Relaxed structures from a DFT study of interstitial W in Zn2SnO4 (P4122)

They can include metastable forms and reference structures, such as a clean host or a free molecule. Learned potentials proposed many of the starting structures, and made any amorphous part.

A periodic cell (O64Sn16WZn32, charge +2), relaxed in HSE06 with forces of up to 0.22 eV/Å left:
113
Lattice="6.133 6.133 -8.6148 6.133 -6.133 -8.6148 -6.133 6.133 -8.6148" pbc="T T T"
Zn 4.725 6.089 -23.708
O 4.532 3.152 -21.655
Zn 6.092 4.727 -21.565
O 4.511 6.023 -21.608
O 7.711 3.153 -21.478
Zn 4.568 7.649 -20.478
O 2.901 4.471 -19.488
O 6.174 4.549 -19.474
Sn 7.507 3.048 -19.428
O 2.923 1.546 -19.257
O 8.939 1.524 -19.298
O 2.906 7.658 -19.313
Zn 4.569 4.59 -18.335
Zn 6.085 1.317 -17.392
O 7.654 2.835 -17.373
O 1.492 2.882 -17.37
O 7.638 0.043 -17.26
Sn 9.149 1.382 -17.253
O 1.565 6.166 -17.299
Sn 3.05 7.551 -17.259
O 1.583 9.024 -17.338
O 1.575 0.049 -17.223
O 10.652 0.035 -17.212
Sn 3.004 1.472 -17.189
O 4.47 2.938 -17.16
O 4.534 6.211 -17.236
O 4.528 0.093 -17.145
Zn 1.534 4.543 -16.202
Zn 1.515 10.639 -16.14
O 5.998 4.48 -15.622
O -0.1 1.525 -15.17
O 9.331 1.533 -15.21
W 4.654 2.901 -15.193
Zn 4.698 6.086 -15.176
O -0.073 7.675 -15.165
O 3.2 7.671 -15.202
Zn 4.651 -0.111 -15.113
O 3.119 1.604 -15.148
Sn -1.445 3.028 -15.128
O -0.081 4.515 -15.091
Zn -1.361 6.097 -15.127
Sn -1.449 9.155 -15.098
O 6.014 1.716 -14.957
O 3.279 4.418 -15.014
O -0.103 10.659 -15.039
Zn 7.84 1.354 -13.994
Zn 1.473 1.543 -13.971
Zn 1.54 7.634 -14.037
Sn 6.221 4.186 -13.528
O 4.527 -2.893 -13.065
O -1.557 3.154 -13.066
Sn 3.01 -1.454 -12.965
O 4.527 -0.114 -13.048
O 4.312 2.989 -13.038
Zn 0.023 4.682 -12.973
O -1.505 6.021 -13.018
O 4.369 6.197 -12.978
O 7.694 -2.988 -12.856
Sn 9.188 -1.516 -12.926
Zn 6.099 -1.426 -12.945
O 7.678 -0.169 -12.873
O 1.525 -0.101 -12.89
O 7.871 3.025 -12.857
Sn 3.04 4.626 -12.939
Sn -2.963 4.66 -12.944
O 1.561 6 -12.93
O 1.513 3.193 -12.837
Zn 6.041 6.112 -11.947
Zn -1.586 7.648 -11.909
Zn 4.261 7.91 -11.88
Zn 4.516 1.438 -11.838
O 2.912 -1.656 -10.902
O -3.096 4.399 -10.885
O 2.939 4.509 -10.88
Sn 7.528 -3.129 -10.819
O 6.177 -1.626 -10.85
Zn 7.506 -0.069 -10.766
Zn 1.354 -0.007 -10.809
O 6.186 1.54 -10.762
Sn 1.427 3.041 -10.775
Sn 7.574 2.991 -10.765
O 0.081 4.552 -10.811
Zn 1.369 6.098 -10.836
O 0.021 7.672 -10.78
O 2.895 1.546 -10.697
O 0.047 1.562 -10.738
O 6.322 4.6 -10.63
Zn -4.247 5.941 -10.536
Zn 4.558 -1.594 -9.722
Zn 4.549 4.513 -9.658
Zn -1.463 4.529 -9.634
Zn 6.082 -4.821 -8.66
O 1.581 0.066 -8.742
Sn 3.067 1.414 -8.654
O 1.579 2.896 -8.719
O 4.485 -3.253 -8.565
O 4.548 0.029 -8.603
Zn -0.001 1.347 -8.64
Zn 6.121 1.333 -8.637
O -1.582 2.897 -8.528
O 4.551 2.879 -8.543
Zn 1.671 -1.59 -7.759
Zn 1.543 4.527 -7.552
O 3.217 1.531 -6.595
O -0.081 1.502 -6.503
Sn -1.443 3.011 -6.486
O 3.166 -1.64 -6.389
O -2.959 4.498 -6.405
O -0.103 4.536 -6.446
O 3.183 4.495 -6.379
Zn 1.601 1.547 -5.45
O 1.803 0.037 -4.129
O -0.065 1.554 -2.197

A periodic cell (O64Sn16WZn32, charge +3, net moment 1 μB), relaxed in HSE06 with forces of up to 0.23 eV/Å left:
113
Lattice="6.133 6.133 -8.6148 6.133 -6.133 -8.6148 -6.133 6.133 -8.6148" pbc="T T T"
Zn 4.714 6.076 -23.722
O 4.53 3.157 -21.659
Zn 6.087 4.728 -21.577
O 4.509 6.02 -21.619
O 7.711 3.162 -21.475
Zn 4.586 7.63 -20.48
O 2.892 4.48 -19.504
O 6.162 4.557 -19.474
O 6.139 1.548 -19.383
Sn 7.494 3.058 -19.422
O 2.901 1.535 -19.297
O 8.918 1.53 -19.296
O 2.931 7.638 -19.297
Zn 4.539 4.616 -18.378
Zn 6.101 1.298 -17.383
O 7.62 2.837 -17.36
O 1.491 2.876 -17.383
O 1.558 0.026 -17.258
Sn 9.144 1.387 -17.254
O 1.571 6.16 -17.302
O 1.604 9.003 -17.323
O 10.647 0.037 -17.225
O 4.529 0.1 -17.156
Sn 2.982 1.441 -17.244
O 4.414 2.951 -17.152
O 4.558 6.171 -17.188
Sn 3.071 7.523 -17.237
Zn 1.504 4.537 -16.219
Zn 1.515 10.629 -16.143
O 5.984 4.385 -15.413
O -0.109 1.518 -15.187
O 9.314 1.529 -15.214
O 3.102 1.64 -15.203
W 4.597 2.924 -15.227
O -0.073 7.667 -15.163
O 3.207 7.675 -15.186
Zn 4.68 -0.111 -15.127
Sn -1.461 3.016 -15.14
O -0.089 4.501 -15.084
Zn -1.361 6.094 -15.126
Zn 4.692 6.125 -15.122
Sn -1.452 9.146 -15.098
O 5.962 1.734 -14.974
O 3.262 4.431 -15.018
O -0.103 10.653 -15.049
Zn 7.804 1.357 -14.021
Zn 1.443 1.539 -13.987
Zn 1.532 7.649 -14.036
Sn 6.305 4.282 -13.36
O 4.465 3.066 -13.154
O 4.532 -2.859 -13.075
O 4.514 -0.079 -13.072
O -1.527 3.139 -13.068
Sn 3.004 -1.436 -12.98
Zn 0.048 4.668 -12.988
O -1.488 6.024 -13.012
O 4.361 6.231 -12.965
O 7.69 -2.992 -12.857
Sn 9.18 -1.515 -12.947
Zn 6.09 -1.407 -12.95
O 7.671 -0.163 -12.888
O 1.517 -0.09 -12.903
O 1.585 3.179 -12.852
Sn -2.913 4.643 -12.922
Sn 3.049 4.657 -12.942
O 1.559 6.007 -12.927
O 7.877 3.018 -12.848
Zn 4.544 1.458 -11.854
Zn -1.578 7.661 -11.919
Zn 4.207 7.974 -11.891
Zn 5.943 6.163 -11.805
O 2.9 -1.645 -10.914
O 6.17 -1.604 -10.859
O -3.065 4.38 -10.873
O 2.98 4.486 -10.903
O 6.019 -4.513 -10.785
Sn 7.516 -3.111 -10.825
Zn 7.507 -0.063 -10.775
Zn 1.36 -0.014 -10.807
O 6.198 1.552 -10.768
Sn 1.457 3.029 -10.784
O 0.104 4.536 -10.829
Zn 1.35 6.107 -10.842
O 2.926 1.536 -10.707
O 0.067 1.555 -10.739
Sn 7.611 2.976 -10.737
O 6.328 4.578 -10.62
Zn -4.233 5.912 -10.573
Zn 4.549 -1.592 -9.732
Zn -1.429 4.511 -9.631
Zn 4.547 4.492 -9.628
Zn 6.074 -4.814 -8.662
O 1.572 0.04 -8.719
O 1.591 2.88 -8.73
O 1.512 6.164 -8.662
O 4.465 -3.244 -8.569
O 4.55 0.016 -8.598
Zn 0.006 1.348 -8.638
Zn 6.123 1.321 -8.631
Sn 3.07 1.395 -8.648
O -1.564 2.876 -8.529
O 4.556 2.86 -8.54
Zn 1.655 -1.611 -7.725
Zn 1.555 4.513 -7.564
O 3.215 1.516 -6.587
O -0.077 1.498 -6.49
Sn -1.438 3.02 -6.49
O -0.092 4.537 -6.458
O 3.155 -1.65 -6.364
O -2.951 4.516 -6.42
O 3.185 4.489 -6.393
Zn 1.604 1.539 -5.436
O 1.76 -0.04 -4.145

A periodic cell (O64Sn16WZn32, charge +2, net moment 2 μB), relaxed in HSE06 with forces of up to 0.15 eV/Å left:
113
Lattice="6.133 6.133 -8.6148 6.133 -6.133 -8.6148 -6.133 6.133 -8.6148" pbc="T T T"
Zn 4.772 6.117 -23.725
O 4.521 3.185 -21.652
Zn 6.104 4.778 -21.555
O 4.542 6.086 -21.647
O 7.658 3.25 -21.456
Zn 4.584 7.647 -20.441
O 2.883 4.556 -19.556
O 6.136 4.541 -19.458
Sn 7.502 3.054 -19.399
O 2.952 1.576 -19.282
O 9.048 1.602 -19.303
O 2.895 7.635 -19.295
Zn 4.518 4.561 -18.327
O 1.519 3.093 -17.431
O 7.667 0.045 -17.27
O 1.571 0.103 -17.291
Sn 9.135 1.396 -17.255
O 7.762 2.941 -17.345
Sn 3.092 7.563 -17.259
O 1.584 9.01 -17.329
O 4.542 0.064 -17.193
O 10.673 0.102 -17.201
Sn 3.075 1.445 -17.228
Zn 6.103 1.362 -17.241
O 4.526 6.166 -17.176
O 4.528 2.926 -17.149
W 0.244 4.503 -17.133
O 1.474 6.102 -17.071
Zn 1.548 10.708 -16.187
Zn 7.709 4.554 -16.133
O 6.05 1.541 -15.162
O -0.08 1.598 -15.186
O 3.186 1.602 -15.185
O 9.314 1.603 -15.229
O 3.137 7.655 -15.192
Zn 4.739 -0.025 -15.125
Sn 4.709 3.046 -15.073
O -0.085 4.583 -15.099
Zn 1.719 5.561 -15.129
Zn 4.811 6.086 -15.052
O -0.084 7.673 -15.134
Sn -1.445 9.196 -15.088
O -0.074 10.681 -15.065
Sn -1.498 3.014 -14.975
O 6.106 4.517 -15.008
O 3.33 4.57 -14.875
Zn -1.487 6.182 -14.944
Zn 1.545 1.598 -14.021
Zn 7.654 1.572 -14.042
Zn 1.514 7.853 -13.967
Zn 6.134 -1.409 -13.099
O 1.6 5.988 -13.12
O 4.524 -2.912 -13.028
Sn 3.013 -1.408 -13.02
Sn 9.208 -1.432 -13
O 4.577 -0.118 -12.976
O 7.671 -0.101 -12.977
O 4.606 3.15 -12.989
O -1.547 3.205 -12.954
O 7.669 -2.916 -12.946
O 1.534 -0.039 -12.925
Sn -3.067 4.689 -12.872
Zn 6.173 4.735 -12.928
O -1.54 6.026 -12.921
O 4.612 6.053 -12.917
O 1.603 3.219 -12.802
O 7.743 3.177 -12.829
Sn 3.176 4.643 -12.81
Zn -0.009 4.708 -12.78
Zn 4.595 1.515 -11.86
Zn -1.542 7.688 -11.851
O 2.776 -1.548 -10.974
Zn 7.561 0.043 -10.983
Sn 7.623 -3.157 -10.942
Zn 1.31 -0.014 -10.807
Sn 7.566 3.047 -10.78
O -3.21 4.515 -10.828
O 0.094 4.535 -10.77
O 6.202 4.535 -10.801
O 2.904 4.569 -10.799
O 6.197 -4.562 -10.708
O 0.058 1.546 -10.697
O 2.963 1.542 -10.67
O 6.227 1.516 -10.709
Sn 1.448 3.016 -10.746
Zn 1.377 6.086 -10.704
O 0.082 7.644 -10.737
O 6.276 -1.576 -10.61
Zn 4.304 -1.402 -9.993
Zn -1.558 4.557 -9.665
Zn 4.584 4.566 -9.684
O 1.623 0.014 -8.684
O 1.599 2.866 -8.7
Zn 6.116 -4.833 -8.646
O 4.727 -0.053 -8.573
Zn 0.013 1.322 -8.609
Sn 3.085 1.392 -8.625
Zn 6.12 1.539 -8.635
O 4.776 -2.874 -8.476
O -1.591 2.894 -8.535
O 4.549 2.889 -8.541
Zn 1.543 4.522 -7.569
O 3.218 1.535 -6.574
O -0.09 1.532 -6.533
Sn -1.465 3.021 -6.479
O -0.107 4.523 -6.495
O -2.945 4.521 -6.429
O 3.21 4.538 -6.429
O 3.225 -1.584 -6.321
Zn 1.538 1.5 -5.436
O 1.592 -0.063 -4.228
Zn -1.561 1.564 -3.243
Zn 1.368 -0.036 -2.142

A periodic cell (O64Sn16WZn32, charge +6), relaxed in DD-RSH-CAM with forces of up to 0.16 eV/Å left:
113
Lattice="6.133 6.133 -8.6148 6.133 -6.133 -8.6148 -6.133 6.133 -8.6148" pbc="T T T"
Zn 4.774 6.141 -23.713
O 4.557 3.307 -21.703
O 4.543 6.039 -21.667
Zn 6.138 4.75 -21.583
O 7.683 3.205 -21.392
Zn 4.571 7.596 -20.61
O 2.937 4.545 -19.498
Sn 7.568 3.151 -19.386
O 6.198 4.581 -19.413
O 3.002 1.544 -19.214
O 8.964 1.607 -19.197
O 3.07 7.854 -19.222
O 6.212 1.574 -19.023
Zn 4.563 4.677 -18.332
O 1.645 0.116 -17.26
O 4.742 0.305 -17.287
O 7.533 2.864 -17.264
O 1.624 3.008 -17.326
O 1.545 6.227 -17.303
O 1.606 9.056 -17.303
O 10.685 0.105 -17.187
Zn 0.031 1.395 -17.201
Sn 9.329 1.524 -17.225
Sn 2.992 1.557 -17.163
O 7.56 0.216 -17.064
W 6.211 1.407 -17.11
O 4.694 2.871 -17.07
O 4.531 6.178 -17.098
Sn 3.033 7.531 -17.138
Zn 1.516 4.659 -16.135
O 6.106 1.639 -15.266
O 3.293 1.584 -15.162
O 9.325 1.66 -15.211
Zn -1.406 6.16 -15.191
O -0.072 1.625 -15.141
Sn -1.425 3.114 -15.077
O -0.135 7.724 -15.12
O 3.176 7.72 -15.102
Sn -1.453 9.246 -15.14
O -0.087 10.713 -15.061
O 9.299 -1.574 -14.992
O 5.959 -1.514 -14.979
Sn 4.63 3.168 -14.997
O -0.113 4.624 -15.009
O 6.043 4.563 -14.951
Zn 4.724 6.179 -14.996
O 3.181 -1.559 -14.92
Zn 4.57 -0.03 -14.888
O 3.162 4.556 -14.948
Zn 1.497 7.715 -14.014
Zn 1.504 1.568 -13.925
Zn 7.834 1.568 -13.881
O 4.509 -2.897 -12.964
O -1.586 3.232 -13.033
O 4.528 3.215 -12.984
Zn 0.042 4.733 -12.992
Sn 3.029 -1.434 -12.858
Zn 6.089 -1.361 -12.874
Sn 9.171 -1.417 -12.947
O 4.511 -0.056 -12.898
O 7.696 -0.065 -12.856
Sn 3.064 4.711 -12.903
O 1.561 6.072 -12.873
O 4.549 6.055 -12.908
O 7.793 -2.971 -12.786
O 1.546 -0.06 -12.816
O 1.58 3.249 -12.782
O 7.738 3.203 -12.775
Zn 6.124 4.759 -12.847
O -1.599 6.051 -12.667
Zn -2.017 7.875 -12.215
Zn 4.576 1.57 -11.768
O -3.035 4.501 -10.86
Zn 1.53 6.172 -10.908
Sn 7.563 -3.014 -10.757
O 2.901 -1.587 -10.813
O 6.211 -1.555 -10.833
O 0.049 4.636 -10.772
O 2.896 4.621 -10.831
O 6.275 4.571 -10.777
O 6.227 -4.512 -10.662
Zn 7.497 0.005 -10.749
Zn 1.348 0.06 -10.748
O 2.866 1.611 -10.651
O 6.252 1.595 -10.714
O -0.055 1.786 -10.689
Sn 1.48 3.116 -10.736
Sn 7.603 3.068 -10.716
Zn -1.552 5.874 -10.634
Zn -1.465 3.338 -10.213
Zn 4.593 -1.478 -9.709
Zn 4.61 4.582 -9.685
O 1.542 0.115 -8.663
O 1.559 2.944 -8.697
O 4.533 0.133 -8.601
Zn 6.116 1.435 -8.629
Sn 3.043 1.47 -8.603
O 4.54 -3.124 -8.508
Zn -0.02 1.361 -8.496
O 4.511 2.947 -8.544
O -1.589 2.808 -8.398
Zn -4.571 4.571 -7.536
Zn 1.52 -1.402 -7.436
Zn 1.481 4.377 -7.358
O 3.206 1.598 -6.54
O -0.105 1.606 -6.43
Sn -1.496 3.069 -6.388
O 3.218 -1.524 -6.349
Zn 1.524 1.535 -5.371
Sn 3.034 -1.467 -4.33
O 1.606 -0.075 -4.19
Zn -1.505 1.583 -3.239
Zn 1.331 0.039 -2.123

A periodic cell (O64Sn16WZn32, charge +5, net moment 1 μB), relaxed in DD-RSH-CAM with forces of up to 0.14 eV/Å left:
113
Lattice="6.133 6.133 -8.6148 6.133 -6.133 -8.6148 -6.133 6.133 -8.6148" pbc="T T T"
Zn 4.777 6.133 -23.721
O 4.551 3.288 -21.684
O 4.547 6.018 -21.67
Zn 6.141 4.741 -21.58
O 7.692 3.22 -21.4
Zn 4.567 7.579 -20.632
O 2.935 4.555 -19.507
Sn 7.611 3.157 -19.386
O 6.214 4.577 -19.41
O 2.951 1.596 -19.23
O 8.985 1.612 -19.233
O 3.072 7.839 -19.222
O 6.142 1.646 -19.08
Zn 4.564 4.674 -18.331
O 1.594 0.113 -17.273
O 4.636 0.306 -17.303
O 7.643 2.899 -17.285
O 1.587 3.002 -17.321
O 1.543 6.219 -17.296
O 1.601 9.044 -17.305
O 10.683 0.108 -17.182
Zn -0.004 1.426 -17.212
Sn 2.963 1.54 -17.168
Sn 9.282 1.503 -17.212
O 7.61 0.238 -17.147
W 6.151 1.512 -17.141
O 4.613 2.912 -17.081
O 4.533 6.177 -17.096
Sn 3.031 7.522 -17.131
Zn 1.551 10.706 -16.162
Zn 1.505 4.643 -16.13
O 6.102 1.648 -15.278
O 3.264 1.593 -15.152
O 9.34 1.653 -15.176
Zn -1.408 6.153 -15.195
O -0.073 1.623 -15.125
Sn -1.433 3.105 -15.064
O -0.129 7.71 -15.102
O 3.18 7.72 -15.098
Sn -1.459 9.226 -15.118
O -0.089 10.695 -15.057
O 5.972 -1.512 -15.014
Zn 4.594 -0.03 -14.965
Sn 4.607 3.163 -15
O -0.118 4.621 -14.988
O 6.034 4.55 -14.967
Zn 4.734 6.176 -14.99
O 3.185 -1.56 -14.947
O 3.148 4.567 -14.933
Zn 1.508 7.709 -13.992
Zn 1.515 1.575 -13.935
Zn 7.817 1.576 -13.9
O 4.51 -2.888 -12.983
Sn 9.163 -1.429 -12.959
O -1.588 3.234 -13.013
O 4.524 3.219 -12.985
Zn 0.034 4.755 -12.962
Sn 3.042 -1.415 -12.889
Zn 6.103 -1.363 -12.898
O 7.703 -0.055 -12.863
O 4.527 -0.047 -12.946
Sn 3.058 4.725 -12.885
Zn 6.125 4.747 -12.859
O 4.551 6.055 -12.91
O 7.739 -2.928 -12.806
O 1.548 -0.057 -12.826
O 7.74 3.211 -12.777
O 1.582 3.253 -12.777
O 1.557 6.083 -12.817
O -1.583 6.049 -12.575
Zn -1.752 7.912 -11.989
Zn 4.582 1.56 -11.789
Sn 7.564 -3.019 -10.768
O 2.927 -1.563 -10.84
O 6.212 -1.552 -10.835
Zn 7.502 -0.003 -10.755
Zn 1.358 0.051 -10.752
O -3.05 4.467 -10.847
O 0.055 4.597 -10.752
O 2.909 4.602 -10.82
O 6.267 4.562 -10.779
Zn 1.532 6.155 -10.811
O 6.204 -4.501 -10.68
O 2.879 1.599 -10.654
O 6.252 1.587 -10.719
O -0.048 1.759 -10.701
Sn 1.487 3.098 -10.737
Sn 7.601 3.062 -10.72
Zn -1.564 5.785 -10.542
Zn -1.464 3.276 -10.237
Zn 4.601 -1.5 -9.704
Zn 4.616 4.583 -9.668
O 1.549 0.108 -8.663
O 1.569 2.944 -8.701
O 4.537 0.124 -8.602
Zn 6.116 1.431 -8.627
Sn 3.046 1.467 -8.602
O 4.535 -3.144 -8.497
Zn -0.008 1.353 -8.483
O 4.524 2.935 -8.533
O -1.586 2.793 -8.406
Zn 1.529 -1.441 -7.459
Zn 1.49 4.503 -7.456
O 3.211 1.581 -6.545
O -0.095 1.599 -6.424
Sn -1.476 3.072 -6.401
O 3.168 4.546 -6.385
O 3.224 -1.514 -6.33
Zn 1.55 1.553 -5.353
Sn 3.041 -1.445 -4.309
O 1.591 -0.08 -4.189
Zn -1.539 1.592 -3.234
Zn 1.298 0.053 -2.135

A periodic cell (O64Sn16WZn32, charge +4, net moment 2 μB), relaxed in DD-RSH-CAM with forces of up to 0.12 eV/Å left:
113
Lattice="6.133 6.133 -8.6148 6.133 -6.133 -8.6148 -6.133 6.133 -8.6148" pbc="T T T"
Zn 4.8 6.103 -23.695
O 4.544 3.172 -21.616
O 4.583 5.961 -21.626
Sn 3.069 4.65 -21.519
Zn 6.165 4.693 -21.55
O 7.757 3.214 -21.426
Zn 4.652 7.522 -20.604
O 2.924 4.566 -19.475
Sn 7.642 3.12 -19.404
O 6.246 4.556 -19.409
O 3.1 7.926 -19.28
O 2.926 1.627 -19.233
O 6.229 1.61 -19.202
O 9.052 1.622 -19.245
Zn 4.579 4.662 -18.327
O 1.594 9.072 -17.359
O 7.682 2.911 -17.288
O 1.57 2.979 -17.307
O 1.585 6.248 -17.322
O 1.58 0.104 -17.25
O 10.685 0.075 -17.156
O 7.653 0.159 -17.231
O 4.648 0.325 -17.152
Zn -0.009 1.411 -17.211
Sn 2.971 1.513 -17.188
Sn 9.267 1.461 -17.209
W 6.132 1.594 -17.166
O 4.542 6.263 -17.169
Sn 3.047 7.602 -17.225
O 4.553 2.96 -17.087
Zn 1.506 4.639 -16.158
Zn 1.556 10.706 -16.163
O 9.336 1.602 -15.164
O 6.066 1.694 -15.18
O 3.193 7.779 -15.187
O -0.098 1.593 -15.088
O 3.216 1.627 -15.144
Zn -1.408 6.146 -15.085
Zn 4.715 6.191 -15.055
O -0.073 7.691 -15.126
Sn -1.415 9.175 -15.056
O 3.231 -1.535 -14.957
Sn -1.458 3.073 -15.044
Sn 4.607 3.175 -15.004
O -0.116 4.565 -15.026
O 6.003 4.608 -15.01
O -0.052 10.657 -15.013
O 9.396 -1.595 -14.94
Zn 4.636 0.087 -14.93
O 3.145 4.602 -14.943
Zn 1.519 1.584 -13.951
Zn 1.538 7.703 -14.005
Zn 7.743 1.565 -13.936
O 4.591 -2.851 -13.021
O 4.492 3.244 -12.985
Zn 0.002 4.785 -13.002
O -1.587 6.037 -12.953
O 4.514 6.103 -12.963
Sn 3.072 -1.405 -12.902
O 4.586 -0.057 -12.947
O 7.715 -0.099 -12.873
O -1.599 3.231 -12.941
Sn 3.04 4.746 -12.892
Zn 6.098 4.809 -12.897
O 7.685 -2.893 -12.813
Zn 6.121 -1.375 -12.797
O 1.582 -0.06 -12.836
O 7.681 3.225 -12.845
O 1.543 3.278 -12.781
O 1.532 6.088 -12.819
Zn 4.587 1.587 -11.805
Zn -1.61 7.664 -11.845
O 2.955 -1.571 -10.856
O -3.265 4.559 -10.935
Sn 7.573 -3.052 -10.751
O 6.214 -1.575 -10.773
Zn 1.388 0.03 -10.753
Zn 7.498 -0.021 -10.752
Sn 1.496 3.074 -10.751
Sn 7.532 3.098 -10.793
O 2.892 4.604 -10.837
O 6.193 4.587 -10.822
Zn 1.468 6.171 -10.792
O 6.22 -4.535 -10.685
O 6.252 1.57 -10.734
O 0.036 1.669 -10.714
O 2.926 1.607 -10.649
Zn -1.688 3.477 -10.582
O 0.038 4.519 -10.586
Zn 4.599 4.579 -9.671
Zn 4.593 -1.526 -9.643
O 1.573 0.116 -8.666
O 1.601 2.966 -8.7
Zn -0.548 4.755 -8.718
O 4.556 0.11 -8.553
Zn 0.009 1.382 -8.573
Zn 6.13 1.417 -8.615
Sn 3.078 1.462 -8.592
O 4.538 -3.191 -8.484
O 4.543 2.938 -8.497
O -1.569 2.986 -8.539
Zn 1.523 -1.456 -7.479
Zn 1.747 4.548 -7.465
O -0.154 4.637 -6.745
O -0.103 1.635 -6.505
O 3.2 1.606 -6.55
O 3.189 -1.594 -6.362
Sn -1.474 3.083 -6.429
Zn 1.541 1.585 -5.38
Sn 2.999 -1.397 -4.353
O 1.541 -0.035 -4.258
Zn -1.515 1.587 -3.217
Zn 1.387 0.02 -2.136

A periodic cell (O64Sn16WZn32, charge +3, net moment 1 μB), relaxed in DD-RSH-CAM with forces of up to 0.12 eV/Å left:
113
Lattice="6.133 6.133 -8.6148 6.133 -6.133 -8.6148 -6.133 6.133 -8.6148" pbc="T T T"
Zn 4.706 6.079 -23.721
Zn 6.088 4.718 -21.576
O 4.504 6.004 -21.617
O 7.719 3.16 -21.468
Zn 4.591 7.626 -20.479
O 2.89 4.472 -19.515
O 6.178 4.548 -19.473
O 6.16 1.555 -19.386
Sn 7.504 3.059 -19.426
O 2.904 1.543 -19.286
O 8.922 1.545 -19.286
O 2.93 7.646 -19.289
Zn 4.544 4.621 -18.382
Zn 6.103 1.305 -17.392
O 7.635 2.846 -17.372
O 1.5 2.87 -17.397
O 1.57 0.044 -17.259
O 7.653 0.048 -17.276
Sn 9.144 1.396 -17.256
O 1.574 6.172 -17.304
O 1.611 9.002 -17.327
O 4.526 0.11 -17.161
O 10.64 0.055 -17.222
Sn 2.985 1.443 -17.248
O 4.549 6.187 -17.191
Sn 3.065 7.53 -17.243
O 4.413 2.942 -17.148
Zn 1.488 4.538 -16.229
Zn 1.509 10.64 -16.144
O 5.979 4.377 -15.384
O -0.126 1.528 -15.183
O 9.312 1.538 -15.222
O 3.107 1.637 -15.22
W 4.577 2.927 -15.231
O -0.09 7.673 -15.162
O 3.207 7.681 -15.201
Zn 4.659 -0.12 -15.127
Sn -1.467 3.018 -15.135
O -0.104 4.496 -15.087
Zn -1.37 6.096 -15.124
Zn 4.681 6.134 -15.124
Sn -1.458 9.147 -15.098
O 5.932 1.736 -14.983
O 3.269 4.433 -15.001
O -0.121 10.647 -15.049
Zn 7.809 1.358 -14.01
Zn 1.441 1.532 -13.99
Zn 1.525 7.641 -14.037
Sn 6.303 4.242 -13.36
O 4.466 3.075 -13.156
O 4.518 -2.861 -13.085
O 4.507 -0.099 -13.064
O -1.539 3.143 -13.076
O -1.61 9.29 -13.054
Sn 3.003 -1.444 -12.976
Zn 6.09 -1.419 -12.951
Zn 0.045 4.659 -12.987
O -1.493 6.006 -13.012
O 4.348 6.222 -12.956
Sn 9.182 -1.521 -12.946
O 7.679 -0.178 -12.892
O 1.523 -0.106 -12.905
Sn -2.915 4.642 -12.928
Sn 3.043 4.657 -12.938
O 1.559 5.991 -12.925
O 7.7 -2.99 -12.849
O 7.866 3.027 -12.84
O 1.593 3.179 -12.842
Zn 4.547 1.447 -11.851
Zn -1.566 7.654 -11.921
Zn 4.22 7.967 -11.888
Zn 5.946 6.15 -11.814
O 2.902 -1.652 -10.921
O 6.186 -1.615 -10.86
O -3.074 4.379 -10.888
O 2.98 4.478 -10.91
O 6.045 -4.523 -10.796
Sn 7.523 -3.114 -10.826
Zn 7.515 -0.063 -10.779
Zn 1.37 -0.016 -10.808
O 6.214 1.561 -10.768
Sn 1.463 3.028 -10.784
O 0.122 4.527 -10.826
Zn 1.364 6.107 -10.84
O 2.924 1.545 -10.696
O 0.085 1.56 -10.743
Sn 7.62 2.975 -10.726
O 6.353 4.58 -10.606
Zn -4.231 5.921 -10.575
Zn 4.558 -1.584 -9.729
Zn -1.431 4.507 -9.642
Zn 4.556 4.5 -9.619
Zn 6.075 -4.805 -8.659
O 1.578 0.056 -8.719
O 1.6 2.88 -8.74
O 4.459 -3.244 -8.556
O 4.546 0.035 -8.598
Zn 6.124 1.335 -8.63
Zn 0.005 1.359 -8.641
Sn 3.07 1.401 -8.647
O -1.572 2.874 -8.521
O 4.545 2.861 -8.528
Zn 1.643 -1.602 -7.725
Zn 1.549 4.518 -7.564
O 3.215 1.527 -6.597
O -0.092 1.509 -6.491
Sn -1.448 3.02 -6.492
O -0.11 4.53 -6.461
O 3.158 -1.657 -6.357
O -2.954 4.506 -6.407
O 3.185 4.483 -6.382
Zn 1.603 1.537 -5.435
O 1.772 -0.051 -4.137
